Simulation summary

formula & space group & method & bulk modulus B [GPa] \\
\hline
NiRh$_{3}$O$_{8}$ & Fmmm, no. 69 & r2SCAN & 237 \\